{"compound": "tetragonal Pd₁₂Zn₃In", "space_group": "P4/mmm", "method": "r2SCAN meta-GGA", "average interband ε₂ between 800 and 2500 nm": 37}
{"compound": "tetragonal Y₃Pd₁₂Cu", "space_group": "P4/mmm", "method": "r2SCAN meta-GGA", "average Bader volume of Y [Å3]": 13.1, "average Bader volume of Pd [Å3]": 17.7, "average Bader volume of Cu [Å3]": 11.7}
{"compound": "monoclinic Ca₂NiCu", "space_group": "P2₁/m", "method": "r2SCAN meta-GGA", "imaginary part of the interband dielectric function at 3 eV": 8.5, "imaginary part of the interband dielectric function at 5 eV": 2.9}
{"compound": "monoclinic CrTaTe₄", "space_group": "C2/m", "method": "r2SCAN+rVV10", "magnitude of e²qQ/h at the Ta site [MHz]": 1190, "highest pure quadrupole resonance frequency of tantalum [MHz]": 244}
{"compound": "rhombohedral KNa₂ScCl₆", "space_group": "R3", "method": "r2SCAN+rVV10", "ΔH_f [eV per atom]": -2.32}
{"compound": "orthorhombic ScNbPt₂Sn₂", "space_group": "Pmn2₁", "method": "r2SCAN shifted to the HSE06 gap", "long-wavelength limit of the optical refractive index n_∞": 4.13, "clamped-ion dielectric permittivity ε(∞)": 17.0, "RI at 589 nm": 5.38, "long-wavelength refractive-index anisotropy": 0.019, "optical anisotropy Δn (589 nm)": 0.250, "photon energy hν at the 1 per micron onset of direct absorption [eV]": 1.59}
{"compound": "monoclinic Ca₂AlTiO₆", "space_group": "C2/m", "method": "HSE06 hybrid DFT", "calculated bandgap E_g for a single spin orientation [eV]": 5.28}
{"compound": "orthorhombic Li₂S·5H₂O", "space_group": "Cmcm", "method": "r2SCAN+rVV10", "volume [Å³ per atom]": 8.0}
{"compound": "orthorhombic Sc₅Fe₂Te₂", "space_group": "Cmcm", "method": "r2SCAN meta-GGA", "abs(m_spin) on Fe (SOC) [μ_B]": 2.08}
{"compound": "triclinic C₁₃H₂₀BrNO₄", "space_group": "P1̄", "method": "r2SCAN+rVV10", "volume [Å³ per atom]": 8.8}
{"compound": "MgNi(TeO3)2", "space_group": "C2/c", "method": "r2SCAN+U shifted to the HSE06 gap", "photon energy hν at the 1 per micron onset of direct absorption [eV]": 4.07, "calculated excess of the optical onset over the energy gap [eV]": 0.26, "photon energy hν at the 10 per micron onset of direct absorption [eV]": 4.38, "direct absorption coefficient at 589 nm [per μm]": 0.00, "η_max of an ideal 0.5 μm thick solar cell (direct transitions only) [%]": 0.0}
{"compound": "tetragonal CoSe", "method": "r2SCAN meta-GGA", "average spin moment per Co atom including induced moments [μ_B]": 1.79}
{"compound": "HfCo3B2", "space_group": "P6/mmm", "method": "r2SCAN meta-GGA", "imaginary part of the interband dielectric function at 0.5 eV": 62, "imaginary part of the interband dielectric function at 0.75 eV": 36, "imaginary part of the interband dielectric function at 1 eV": 30, "imaginary part of the interband dielectric function at 1.25 eV": 22, "imaginary part of the interband dielectric function at 1.5 eV": 26, "imaginary part of the interband dielectric function at 2 eV": 22}
{"compound": "BiCu6O8", "space_group": "Fm-3m", "method": "r2SCAN meta-GGA", "pressure derivative of the band gap [meV/GPa]": -2.9, "calculated slope of E_g versus the natural logarithm of volume [eV]": 0.41, "calculated change in the smallest direct energy gap per unit volumetric strain [eV]": 2.32, "slope of ln(magnetic moment) vs. ln(volume)": 0.35, "inverse volume compressibility [GPa]": 139}
{"compound": "Ag2Ni(BO3)2", "space_group": "C2/m", "method": "HSE06 hybrid DFT", "maximum absolute site-projected moment within Ni spheres [μ_B]": 1.79, "maximum absolute site-projected moment within O spheres [μ_B]": 0.23, "maximum absolute site-projected moment within Ag spheres [μ_B]": 0.20}
{"compound": "rhombohedral Na₂SrBe₂F₈", "space_group": "R3̄m", "method": "HSE06 hybrid DFT", "calculated bandgap [eV]": 9.47}